| Formula | Symmetry | Case | Method | Remark | Local magnetic moment on Mn [Bohr magnetons] |
|---|---|---|---|---|---|
| Ir | Fm-3m | pair of Mn atoms, each substituting for Ir,, 108-site supercell, 3.82 Å apart on lattice sites 3.85 Å apart, 4 shared host neighbours, parallel moments | DFT-r2SCAN | - | 3.53 |
| Ru | P63/mmc | foreign Mn atom on the (0001) crystal face, Mn incorporated substitutionally in the Ru edge row of the close-packed B ledge (triangular riser), line density 1/(8.1 Å), unreconstructed (01-19) vicinal face, terraces of mean width 10.5 Å bounded alternately by A and B ledges | r2SCAN+rVV10 on rescaled PBEsol geometries | relaxed with another moment than this method's; this functional magnetizes the slab | 3.9 |